DFT results

Zn2OCl2 [P-3m1, no. 164] by rVV10 => arithmetic mean of the Voigt and Reuss shear moduli 9.20 GPa, VRH Young's modulus 25.84 GPa, stiffness matrix element C11 94.52 GPa, stiffness matrix element C12 76.20 GPa, stiffness matrix element C13 17.37 GPa
Sc4PS4 [I4/m, no. 87] by SevenNet-0 (machine-learned potential) (remark: without LO-TO splitting) => highest Γ-point phonon frequency 387 cm⁻¹
Pb2CdSnTe4 [P4mm, no. 99], -0.8% biaxial strain in the (110) plane by DFT-r2SCAN => a-axis length 4.519 Å, unit cell dimension c 12.60 Å, D_calc 7.457 g/cm³, nearest-neighbor distance averaged over all atoms 3.067 Å, shortest center-to-vertex distance in the Pb coordination polyhedron 3.169 Å, d_max from Pb to its first coordination shell 3.342 Å
Pt2S3Te [P3m1, no. 156] by HSE06+D3(BJ) (remark: doubtful: it relaxed to a cell whose proportions differ from the given one's by over 8%) => volume per atom 18.1 Å3/atom